DFT results

formula  symmetry  system  functional  remark  result
ordered Ga0.75Al0.25P  P-43m, No. 215  fluorine at an interstitial site, ordered phase of the alloy  DD-RSH-CAM  a lower state may be missing; this method missed its lab check  highest stable charge 1 e; lowest stable charge -1 e
α-quartz SiO2  P3221  Ga on Si's site next to interstitial Li, charge 0, atom: O with 1 Si at 1.60 Å, 1 Ga at 1.86 Å and 1 Li at 1.91 Å, 1.9 Å from the defect  r2SCAN  -  Bader charge of O (ground state) -1.52 e; change in the Bader charge of O (from the perfect crystal) 0.11 e
Ta5N6  P63/mcm, No. 193  W_i migration  r2SCAN  not checked against measurements; the ideal crystal is unstable in this method; a lower path may be missing; may be a little too low, as the path may rely on the cell's periodic images  migration barrier (within the (001) plane) 3.99 eV; upper bound on the migration barrier (in all three dimensions) 6.24 eV; solution energy at the highest saddle (against bulk W) 7.54 eV
ZrF4 (β polymorph), (100) surface  -  reaction Zr(N2H4)2* + 4 F* → Zr vacancy + ZrF4(N2H4)2(g) at a top Zr atom (originally bonded to 6 F), 1.54 nm² surface cell  ωB97M-V//r²SCAN+rVV10  not checked against measurements; a state may be metastable  desorption energy of the etch product 4.33 eV
TaN  P-62m  Ni migration by the vacancy mechanism, on Ta's site, paired with a vacancy of Ta, rich limits set by the pure elements or spontaneous vacancies, ignoring other compounds  optB86b-vdW on r²SCAN geometries  the same calculation in r2SCAN missed its lab check; may not be converged with the cell's size; diffusion in real samples may be far faster  activation energy of diffusion with equilibrium vacancies (Ta-rich) 6.18 eV; activation energy of diffusion with equilibrium vacancies (N-rich) 3.49 eV
one chlorine atom introduced into the amorphous Ti42Si8N50 structure  -  average over simulation cells, without tunneling correction  PBEsol + harmonic transition-state theory on rescaled r²SCAN geometries and vibrations  not checked against measurements; a most stable site has a host atom moved to another place, and a lower one may have been missed; the glass itself settled at a site, which makes this unsure; a site's energy may be too low, if the glass itself settled; the glass itself settled at a saddle, which makes this unsure; mostly host atoms move at a saddle, so the prefactor is poor; for H in metallic glasses such barriers are mostly above the measured ones; a learned potential made the glass; may be off by several orders of magnitude  log10 of the diffusivity in m²/s (25 °C) -72.5; log10 of the diffusivity in m²/s (100 °C) -59.3; log10 of the diffusivity in m²/s (400 °C) -36.0
Co_5/AlN(10-10) (clean surface)  -  putative global minimum, unreacted with the surface  rev-vdW-DF2  the same calculation in r2SCAN+rVV10 missed its lab check  binding energy per atom against isolated adatoms (positive if bound) 0.99 eV; energy to detach one atom as an isolated adatom 1.88 eV; energy per atom relative to the bulk metal 1.37 eV; binding energy per atom against free atoms (positive if bound) 3.80 eV; energy to split into adsorbed clusters of 3 and 2 atoms 1.56 eV
reaction Ru(cod)(CO)3* → Ru(cod)(CO)2* + CO* on Ru(0001) precovered with 1.3 cod per nm²  -  1.59 nm² cell, cod: 1,5-cyclooctadiene  rev-vdW-DF2  this method missed its lab check on clean surfaces' barriers; an adsorbed state may be short-lived; no saddle, as the path falls straight to the products; the top lies below the separated reactants or products  energy of the proposed path's top above the adsorbed reactant -0.05 eV
ruthenium aluminide  Pm-3m, No. 221  vacancy-mediated migration of indium, on the Al sublattice, in a pair with one Al vacancy  r2SCAN  this method missed its lab check; a structure wasn't relaxed in its final electronic state; an upper bound; the vacancy wasn't relaxed in its final electronic state  activation energy of diffusion at a fixed vacancy concentration 3.17 eV
*CH3CH(CH3)NH2 → *CH3CH(CH3)NH + *H on NiAl(100) (Al-terminated)  -  -  optB88-vdW//rev-vdW-DF2  the same calculation in rev-vdW-DF2 missed its lab check  activation barrier from the adsorbed reactant 0.77 eV; energy of the transition state relative to the gas-phase reactant -0.79 eV
reaction Co(acac)3* → Co(acac)2* + acac* on Si-terminated CoSi2(111) precovered with 2.0 acac per nm²  -  1.49 nm² cell, acac: acetylacetonate  RPBE//rev-vdW-DF2  the surface itself rearranges; a lower path may have been missed; DFT didn't follow the whole path  energy of the transition state relative to the gas-phase reactant 4.13 eV
the aqueous cleavage of the Si-P bond of SiF3-PH2 (a cluster model of phosphorus-doped silicon) by water  -  3 further explicit waters, in pure water, associative path  ωB97M-V/SMD//B3LYP-D4  this method missed its lab check  Gibbs energy of the product complex relative to the separated reactants (25 °C) -56.0 kJ/mol
freestanding ZrO2 membrane with (100) faces and 6 cation layers, derived from the polar oIII polymorph (Pca2_1)  -  c-axis polarization, 4 H2O added to each side of the slab, in-plane cell area 26 Å²  HSE06 on r²SCAN+rVV10 geometries  the same calculation in r2SCAN+rVV10 missed its lab check; the bare film is only metastable  energy change from the bare film (per H2O taken up, negative if favorable) -0.826 eV
polar orthorhombic (Pca21) ZrO2 with uncompensated vacancies on 1.56% of the O sites  -  clamped to the polar phase's (001) plane at 0% biaxial strain, in its own lowest orientation, Zr32O63 cell  r²SCAN+rVV10  not checked against measurements  calculated band gap (counting any defect levels) 1.7 eV
metal-insulator-metal structure with Pt(111) electrodes and an amorphous HfO2 dielectric  -  interstitial N (0.9 Å outside the electrode's outer plane; nearest its centre are N at 0.0 Å, Pt at 2.0 Å and Pt at 2.0 Å) in a stack  PBEsol on r²SCAN geometries  atoms' shifts narrowly missed their lab check; one small model of the interface; the stack has a lower, rebuilt form  initial-state O 1s binding-energy shift caused by the defect (one atom 3.1 Å from the defect's centre) 0.03 eV; initial-state Pt 4f binding-energy shift caused by the defect (one atom 3.2 Å from the defect's centre) -0.13 eV; initial-state Hf 4f binding-energy shift caused by the defect (one atom 3.2 Å from the defect's centre) 0.07 eV; initial-state Pt 4f binding-energy shift caused by the defect (mean over 2 atoms 3.4 Å from the defect's centre) -0.10 eV; initial-state Pt 4f binding-energy shift caused by the defect (one atom 3.6 Å from the defect's centre) -0.05 eV; initial-state Pt 4f binding-energy shift caused by the defect (one atom 3.7 Å from the defect's centre, the lower in value of 2 sorts there) -0.06 eV
SiHCl3(a) → SiHCl2(a) + Cl(a) on Si-terminated t-WSi2(112) predosed to a coverage of 14.5 F atoms/nm²  -  surface cell area 1.24 nm²  optB88-vdW//rev-vdW-DF2  the same calculation in rev-vdW-DF2 missed its lab check on clean surfaces' barriers; the layer has a lower arrangement that the search missed; the surface itself rearranges; counts from the reactant's rearranged layer; the top may be too high, as its layer is in a higher form than the reactant's; may include a further rebuilding of the surface; only an estimate, as no saddle converged  energy of the transition state relative to the gas-phase reactant 1.61 eV
amorphous In-Ga-O with In:Ga = 1:5  -  O atom (bonded to 2 In and 1 Ga at 1.86 to 2.26 Å), sample 3, generated by quenching, no defect introduced  HSE06 on r²SCAN geometries  such values missed their lab check; a learned potential made the glass  quadrupole coupling C_Q of ¹⁷O 4.15 MHz
PtSSe-on-PtSe2 bilayer, AbC BcA stacked, with the PtSSe layer ordered S-Pt-Se upward  -  anion positions in capital letters, lowest plane first, strained to remove the lattice mismatch  r²SCAN+rVV10  not checked against measurements  valence band maximum relative to the vacuum above (at 0.24 of the way from Γ to K) -5.169 eV; share of the valence band maximum on layer 1 from the bottom 65 %; share of the valence band maximum on layer 2 from the bottom 35 %; conduction band minimum relative to the vacuum above (at 0.50 of the way from Γ to M) -4.256 eV; share of the conduction band minimum on layer 1 from the bottom 21 %; share of the conduction band minimum on layer 2 from the bottom 79 %
sinoite (disilicon dinitride oxide)  -  fluorine–fluorine complex (F_O–F_O), charge -1, spin 1/2, about Cs symmetry, nucleus: Si with 3 N at 1.74 to 1.77 Å, 2.94 Å from the atom with the most spin, mean of 2 alike  PBEsol on HSE06 geometries  this charge is never the stable one  net spin on the atom (in its Voronoi cell) 0.030 electrons
single Ga atom on free-standing ML 1H-WS2 with a pair of nearest-neighbour vacant S columns  -  -  HSE06+rVV10 on r²SCAN+rVV10 geometries  not checked against measurements  barrier to pass through the sheet from where it lands 1.83 eV
wurtzite AlN with Mg on 16.7% of the cation sites and Ti on 16.7% of the cation sites  -  (0001) film at +2% biaxial strain, one quasi-random Al32Mg8Ti8N48 cell, lowest unconstrained path found for polarization reversal in 48 formula units  HSE06 on r²SCAN+rVV10 geometries  not checked against measurements  switching barrier 58.4 meV per formula unit
reaction Cu(Me-amd)* → Cu* + Me-amd* on Al-terminated θ-CuAl2(001)  -  Me-amd: N,N'-dimethylacetamidinate  harmonic transition-state theory on r²SCAN+rVV10//rev-vdW-DF2  the same calculation in rev-vdW-DF2 missed its lab check on barriers; the surface itself rearranges; the saddle has no imaginary mode on a rigid slab  log10 of the backward rate constant in s⁻¹ (300 °C, per site at unit coverages) 6.4
bulk ZnF2  P42/mnm  etch reaction ZnF2(s) + 2 CH3COOH(g) → Zn(CH3COO)2(g) + 2 HF(g)  r²SCAN+rVV10  -  overall reaction energy per atom removed 2.29 eV
adsorbed AsH3 on clean GaN(10-10)  -  molecular adsorption, coverage 1.01 nm⁻²  r²SCAN+rVV10  -  shortest bond from adsorbate As to surface Ga 2.60 Å; largest change in As-H bond length on adsorption -0.020 Å